DFT results

Q: What does r2SCAN give for an O atom (bonded to 3 In; to 4 In without the defect; 3.84 Å from the defect) at interstitial H (charge -1; as H on metal; nearest metals In at 1.7 Å, Ga at 2.9 Å, In at 2.9 Å, Ga at 3.4 Å and Ga at 3.5 Å) in a-InGaZnO₄ (low density, 5.53 g/cc) (remark: not checked against measurements; a learned potential made the glass; usually not the lowest form at this charge; includes a lasting rearrangement of the glass; without the cell's charged background, about 0.2 eV higher per unit of positive charge; with the core hole its sign may differ)?
A: The initial-state O 1s binding-energy shift (relative to its element's mean in the defect-free film) is -0.51 eV and the initial-state O 1s binding-energy shift (relative to the same atom without the defect) is -0.05 eV.